crystal  space group  method  average distance from the Ge site to its 6 nearest neighbors [Å]
monoclinic Ge₅S₃Te₂  C2/m  r2SCAN  2.855
monoclinic Cd₂GeO₄  C2/m  HSE06  1.943
Ge2Sn2S3Se  Cm  PBEsol  2.742
Sr4SnGeO8  C2/m  PBEsol  1.907
monoclinic YAgGe₂S₄  P2/m  r2SCAN  2.725
monoclinic MgLa₂GeO₆  C2/m  r2SCAN  1.895
monoclinic GeSnS₂Se₂  Pm  r2SCAN+rVV10  2.516
monoclinic Ge₆Se₅Te  C2/m  r2SCAN  2.845
Ge2BiSbSe5  Cm  r2SCAN  2.905
monoclinic GeSSe  P2₁/m  r2SCAN+rVV10  2.481
GeSnS3Se  Pm  r2SCAN+D3(BJ)  2.468
monoclinic K₂ThGeSeS₃  Pm  r2SCAN  2.838
monoclinic Ge₃SSe₂  C2/c  r2SCAN  2.776
monoclinic Ge₄S₃Te  C2/m  r2SCAN  2.789
monoclinic MgGeP₂O₈  C2/m  r2SCAN  1.890